DFT results

FeB-type titanium monoboride by DFT-r2SCAN (remark: not checked against measurements) → resistivity–mean free path product for transport along a, constant-λ approximation 18.2 ×10⁻¹⁶ Ω m², (ρ₀λ)_b, constant mean free path 6.00 ×10⁻¹⁶ Ω m², c-axis ρ₀λ figure of merit in the constant-mean-free-path approximation 15.6 ×10⁻¹⁶ Ω m², directionally averaged resistivity–mean free path product, constant-λ approximation 10.5 ×10⁻¹⁶ Ω m²
NiAl (nickel monoaluminide) (space group Pm-3m), silver on the aluminum site (Ag_Al) by DFT-r2SCAN → q_Bader(Ag) -0.45 e, magnetic moment on the Ag atom 0.0 μB, relaxation volume 4.3 Å3, d_min(Ag-Ni) 2.60 Å, d_min(Ag-Al) 2.83 Å
intermetallic MgGa2 (space group Pbam), r²SCAN meta-GGA geometry, axes labelled b, a, c from longest to shortest by r²SCAN + spin-orbit coupling + Boltzmann transport with a constant relaxation time (remark: the same calculation in r2SCAN missed its lab check on Hall coefficients for a constant mean free path; so anisotropic that a polycrystal's value can lie far from the mean) → weak-field ordinary Hall coefficient at 295 K with the magnetic field along the a axis 1.45 ×10⁻¹⁰ m³/C, ordinary Hall effect (OHE) coefficient in a weak b-axis magnetic field at 295 K (negative for electrons) -0.153 ×10⁻¹⁰ m³/C, 295 K low-field ordinary Hall coefficient (B along c, electrons negative, holes positive) 8.34 ×10⁻¹⁰ m³/C, orientationally averaged weak-field ordinary Hall coefficient at 295 K 3.21 ×10⁻¹⁰ m³/C
intermetallic RuTi (space group Pm-3m), neutral missing ruthenium atom (v_Ru), rich limits from the elemental reference phases or the onset of spontaneous vacancy formation, neglecting secondary compound phases by PBEsol on r²SCAN geometries (remark: not checked against measurements) → Ru-rich formation energy 2.72 eV, Ti-rich formation energy 1.21 eV
native copper oxide modeled as Cu2O(100) with 5.6 bridging OH nm⁻², reaction Hf(OiPr)4 → Hf(OiPr)3* + OiPr* (with further changes of bonds; Hf(OiPr)4 = tetraisopropoxohafnium), 1.43 nm² supercell by optB88-vdW//r²SCAN+rVV10 (remark: r2SCAN+rVV10 missed its lab check on barriers; a lower path may exist; crowded by its periodic images; includes a rearrangement of the surface) → barrier height measured from the adsorbed state 0.84 eV
a free-standing (111) film of 5 cation layers cut from polar orthorhombic (Pca21) Hf0.5Zr0.5O2, polar axis c, Hf and Zr in alternate planes, with 2 × (O replaced by 2 F) on each face per 45 Å² cell by r²SCAN+rVV10 (remark: not checked against measurements; includes the effect of the field from its faces' net charge) → surface excess energy per unit area, averaged over the top and bottom surfaces and referenced to the crystal and free HF and H2O at 0 K 0.097 J/m², excess energy over the bulk monoclinic (P21/c) polymorph and free HF and H2O molecules at 0 K 66.3 meV per cation, E(products) − E(reactants) per O replaced by 2 F when the clean slab reacts with HF and liberates H2O -2.217 eV
gas-phase reaction RhCp(C4H6) → RhCp + butadiene, C4H6: butadiene by ωB97M(2)//PBE0-D3(BJ) (remark: not checked against measurements) → BDE at 298 K 366.3 kJ mol⁻¹
C2H4_ad → 2 CH2_ad on Ni(111) by RPBE//rev-vdW-DF2 → Ea from the adsorbed reactant 1.09 eV, TS energy vs. gas-phase reactant 0.85 eV